Computed values

transition-state theory on optB88-vdW//r2SCAN+rVV10 (no better than guessing on published processes) predicts that the initial uptake of (tert-butylimido)tris(dimethylamido)tantalum with no inhibitor on bare W(110) versus amorphous SiO2 with 4.1 OH per nm² (precursor at 10 Pa) (remark: r2SCAN+rVV10 missed its lab check on sticking probabilities; first steps on ideal surfaces, not a film's selectivity; one patch of a glass that a learned potential made; the slab has a lower form; this approach missed its lab check on selectivity; uptake on W(110) may be too high) has a log10 of the uptake rate on W(110) over that on SiO2 (150 °C) of 0.0, a log10 of the uptake rate on W(110) over that on SiO2 (250 °C) of 0.0 and a log10 of the uptake rate on W(110) over that on SiO2 (350 °C) of 0.0.